Task: estimate the LDA result for a neutral Te-on-Ga antisite (site 4 of 4) in Ga4TeS3 [P3m1] (32-atom cell, from the pure elements) (remark: doubtful: it includes the strain energy of another functional's geometry).
Answer: E_f 3.2 eV

Task: estimate the r²SCAN result for C-site B (B_{C}) in LaRu2Zn2C [P4/mmm] (1/4 substitution).
Answer: lattice constant a 4.140 Å, lattice parameter c 5.598 Å, mean distance between the dopant and its 4 nearest neighbours 2.126 Å and lattice volume change on a per-atom basis 0.920 %

Task: estimate the HSE result for Ba substituting for Ra in RaZnPF [P4/nmm] (25% Ba).
Answer: lattice constant a 4.201 Å, lattice parameter c 9.722 Å, mean distance between the dopant and its 4 nearest neighbours 2.623 Å and lattice volume change on a per-atom basis -1.331 %

Q: What does GGA-PBEsol give for a neutral Mg vacancy (V_{Mg}) (site 1 of 2) in Mg2La [P63/mmc] (supercell size: 36 atoms, chemical potential limit: La-rich)?
A: The E_f is 1.1 eV.

Task: estimate the HSE result for a (10-10)-oriented Rb2NaIrBr6 surface [P-3m1] (t_film = 6.4 Å).
Answer: mean NN distance 2.742 Å, distance between the top and bottom atomic planes of the slab 4.073 Å and minimum atomic pair distance r_min 2.508 Å

Q: What does HSE give for Ag substituting for Zn (next to 2 Pd and 10 Zn) in PdZn8 [I4/mmm] (1 in 24) (remark: doubtful: it includes the strain energy of another functional's geometry)?
A: The substitutional energy is -0.2 eV.

Q: What does PET-OMAD-S (machine-learned potential) give for MgCd2Se3 [P-3m1]?
A: The formation energy is -0.7 eV atom⁻¹.

Task: estimate the HSE result for MgAg2GeS4 [I-4].
Answer: formation energy -0.7 eV atom⁻¹

Q: What does HSE give for a (10-10)-oriented LaPtPdIn surface [P63mc] (t_film = 4.0 Å) (remark: doubtful: it includes the strain energy of another functional's geometry)?
A: The surface energy γ is 1.3 J/m^2.

Q: What does r²SCAN give for KSn2Se2S2 [P1]?
A: The directional harmonic mean hole mass ⟨1/m_h*⟩⁻¹ is 2.225 m0 and the KSn2Se4–KSn2S4 mixing energy (Cm endmembers as reference) is 3.539 meV atom⁻¹.

Q: What does SOGGA11 give for a neutral C vacancy (V_{C}) in Ge5Si2C [Cm] (pure-element reservoirs, 32-atom supercell) (remark: doubtful: it includes the strain energy of another functional's geometry)?
A: The E_f is -1.6 eV.

Q: What does r²SCAN+D3(BJ)-ATM give for the (001) surface of HfTi2GeO8 [Immm] (9.8 Å film)?
A: The ionization potential is 7.3 eV.